Computed values

a-InGaZnO$_{4}$ (6.9 OH/nm²), surface Ga atom (bonded to 3 O, and to C of the adsorbate; 1.9 Å below the adsorbate-free surface's top heavy atom) beside reacted AlMe3 (split into C2H6Al (on O) and CH3 (on Ga)), at a coverage of 0.86/nm² | r²SCAN on r²SCAN+rVV10 geometries (remark: one small patch, and a learned potential made the glass; the surface is metastable, as it has a lower form; other products may be lower) | ground-state Bader charge of Ga: 1.65 e | q$_{Bader}$(Ga) with the core hole (hole charge included): 2.01 e